Within HSE06 hybrid DFT, the gold-antimony pair (Au_Si–Sb_Si) in elemental silicon (charge 0, spin 1, about C3v symmetry, nucleus: Si with 4 Si at 2.35 to 2.37 Å, 3.83 Å from the atom with the most spin, mean of 6 alike) (remark: the ground state is unsure; the isotropic part lacks core polarization) is found to have a ²⁹Si A-tensor principal component of least magnitude of -5.10 MHz, an intermediate-magnitude principal value of the ²⁹Si hyperfine tensor of -5.48 MHz and a silicon-29 hyperfine interaction along the principal axis of strongest coupling of -11.5 MHz. Interstitial Ir in 4H-SiC [P63mc] (4H polytype, charge +2, spin 1/2, about Cs symmetry, nucleus: Si with 4 C at 1.85 to 1.94 Å, 2.68 Å from the atom with the most spin) was studied in HSE06 hybrid DFT (remark: this charge is never the stable one; sensitive to the k-mesh; the isotropic part lacks core polarization), where its ²⁹Si A-tensor principal component of least magnitude equals -23.6 MHz, its intermediate-magnitude principal value of the ²⁹Si hyperfine tensor equals -23.9 MHz and its silicon-29 hyperfine interaction along the principal axis of strongest coupling equals -28.0 MHz.